Formula  Symmetry  Theory  Energy of mixing from Cd3ZnS3Te and Cd3HgS3Te in the Cm structure [meV/atom]
HgZnCd6S6Te2  P1, triclinic  PBEsol  -1.233